MgAu2SiS4 (Pmn21)
functional: PET-MAD-S 1.6 (machine-learned potential)
E_f: -0.66 eV/atom

ZrPdAl (P63/mmc)
functional: DFT (r2SCAN)
near-Fermi-level density of states (DOS, window half-width ≈ 0.2 eV): 0.445 states/eV per atom
Drude ħω_p (rms average over x, y and z): 4.569 eV
basal-plane Drude plasma energy ħω_p: 3.962 eV
Drude ħω_p (c-axis component): 5.587 eV
bulk resistivity × MFP, directional mean: 14.14 10⁻¹⁶ Ω m²
ab-plane ρ × λ: 18.08 10⁻¹⁶ Ω m²

brookite TiO2 (Pbca), -1.6% uniaxial strain along [001]
functional: Buckingham (force field)
ΔE vs. the undeformed cell: 1.772 meV atom⁻¹
σ (uniaxial, tension positive): -3.395 GPa

calcium lanthanum cadmium silicide (Ca3LaCd4Si4) (C2/m)
functional: DFT (r2SCAN)
volume: 23.9 A^3/atom

SnAu4SiS6 (Cm)
functional: DFT (PBEsol)
calculated E_g (direct): 0.876 eV

Al2GaPAs2 (I-4m2), ε_[001] = -2%, uniaxial
functional: DFT (r2SCAN)
ΔE vs. the undeformed cell: 2.311 meV atom⁻¹
σ (uniaxial, tension positive): -1.632 GPa

MoW3S4Te4 (P3m1), under biaxial strain of -1% in the (0001) plane
functional: PET-OMAD-S+D3(BJ) (machine-learned potential)
remark: without LO-TO splitting
ω_max(Γ): 422 1/cm

Nb-Fe compound Nb2Fe (I4/mcm)
functional: DFT (LDA)
wavenumber of the lowest-lying optical phonon at the Brillouin zone centre (negative if imaginary): 114.6 1/cm

Fe-Pd compound FePd7 (Fm-3m)
functional: r²SCAN+rVV10
net magnetization: 0.75 μ_B/atom

Ga2TaAsO8 (Cmmm), -3.6% biaxial strain in the (010) plane
functional: DFT (r2SCAN)
volume: 9.7 A^3/atom

SrCa4O5 (C2/m), +1.6% biaxial strain in the (001) plane, other dimensions held
functional: DFT (r2SCAN)
wavenumber of the lowest-lying optical phonon at the Brillouin zone centre (negative if imaginary): 127.1 1/cm
orientationally averaged electronic relative permittivity ε_r,∞: 3.515
mean long-wavelength refractive index: 1.875

PbSi7C8 (F-43m)
functional: DFT (LDA)
reciprocal of the direction-averaged inverse hole effective mass: 0.728 m_e

Al5P2AsN2 (I-4m2), under 3 GPa
functional: vdW-DF3-opt1
volume: 15.8 A^3/atom

lanthanum silver oxide (La2Ag2O5) (C2/m)
functional: hybrid DFT (HSE06)
near-Fermi-level density of states (DOS, window half-width ≈ 0.2 eV): 0.189 states/eV per atom

kesterite copper zinc tin selenide (I-4), under biaxial strain of +2% in the (001) plane
functional: DFT (r2SCAN)
ΔE vs. the undeformed cell: 4.107 meV atom⁻¹
mean in-plane stress (negative in compression): 1.389 GPa

Al3InP3Sb (Pmm2), under biaxial strain of -3% in the (001) plane
functional: r²SCAN+rVV10
calculated band gap: 0.69 eV

Cu2ZrS3 (C2/m)
functional: DFT (r2SCAN)
volume: 18.8 A^3/atom

Lu3LaO4F4 (Imm2)
functional: DFT (r2SCAN)
mass per unit volume: 8.135 g cm⁻³
avg. NN distance r_NN: 2.187 Å
length of lattice vector a: 3.319 Å
unit cell dimension b: 12.23 Å
unit-cell edge length c: 8.084 Å
mean bond length between the O site and its 12 nearest neighbours: 2.791 Å

TiGeSi2O8 (Immm)
functional: SevenNet-l3i5 (machine-learned potential)
bulk modulus B: 232 GPa

Mn-Ni compound MnNi2 (Fd-3m)
functional: DFT (PBEsol)
remark: not the ground state
wavenumber of the lowest-lying optical phonon at the Brillouin zone centre (negative if imaginary): 41.96 1/cm

AlGaSeS (P3m1)
functional: PET-OMAD-S+D3(BJ) (machine-learned potential)
single-crystal elastic constant C44: 12.59 GPa
Hill-averaged Poisson ratio: 0.289

CdIn2SnO6 (R3), -1.5% uniaxial strain along [1-100]
functional: DFT (LDA)
ΔE vs. the undeformed cell: 1.605 meV atom⁻¹
σ (uniaxial, tension positive): -2.725 GPa

Cd6SeS3Te2 (C2), under +1.2% shear between [100] and [010]
functional: DFT (r2SCAN)
calculated band gap: 0.98 eV

Al2Au2SeS3 (C2), at the lattice parameters of Ag2Al2SeS3
functional: hybrid DFT (HSE06)
remark: without LO-TO splitting
ω_max(Γ): 420 1/cm